First-principles data

[r2SCAN+rVV10] C10H10Cl2N2O8 [No. 14]: mean Bader basin volume V_Bader of C = 10.4 Å³, mean Bader basin volume V_Bader of H = 4.6 Å³, mean Bader basin volume V_Bader of O = 16.1 Å³, mean Bader basin volume V_Bader of N = 13.4 Å³, mean Bader basin volume V_Bader of Cl = 5.3 Å³
[DFT-r2SCAN] BaZnGa [No. 12]: volume-specific absorption cross-section σ_abs/V of a small sphere in H₂O (400–700 nm) = 16 μm²/μm³, volume-specific absorption cross-section σ_abs/V of a small sphere in H₂O (700–1350 nm) = 7.6 μm²/μm³
[r2SCAN+U] Na2CoPt2O6 [No. 12]: mean Bader basin volume V_Bader of Na = 8.1 Å³, mean Bader basin volume V_Bader of Co = 9.4 Å³, mean Bader basin volume V_Bader of Pt = 13.1 Å³, mean Bader basin volume V_Bader of O = 13.3 Å³
[r2SCAN+rVV10 shifted to the HSE06 gap] C2O2N2Br2 [No. 19]: long-wavelength limit of the optical refractive index n_∞ = 1.81, high-frequency relative permittivity = 3.26, real part of the complex refractive index at 589 nm = 1.86, long-wavelength birefringence = 0.347, birefringence Δn at 589 nm = 0.396, reciprocal dispersive power = 21
[r2SCAN+U+rVV10] K4Ti4OI12 [No. 8]: band-gap shift per unit pressure = -3.6 meV/GPa, calculated bandgap volume deformation potential α_V = 0.06 eV, calculated direct band gap deformation potential ∂E_g,dir/∂ln V = -0.05 eV, volume dependence of the magnetic moment, ∂ln m/∂ln V = 0.10, bulk modulus of elasticity = 16.7 GPa
[DFT-r2SCAN] AgAu4Zn2Al [No. 166]: reflectance dip wavelength = 510 nm, reflectivity at the dip = 70 %
[DFT-r2SCAN] Y2CuGaGe2 [No. 25]: mean Bader basin volume V_Bader of Y = 16.3 Å³, mean Bader basin volume V_Bader of Cu = 18.1 Å³, mean Bader basin volume V_Bader of Ga = 20.9 Å³, mean Bader basin volume V_Bader of Ge = 24.1 Å³
[DFT-r2SCAN] CaYPd6 [No. 123]: volume-specific absorption cross-section σ_abs/V of a small sphere in H₂O (400–700 nm) = 13 μm²/μm³, volume-specific absorption cross-section σ_abs/V of a small sphere in H₂O (700–1350 nm) = 6.0 μm²/μm³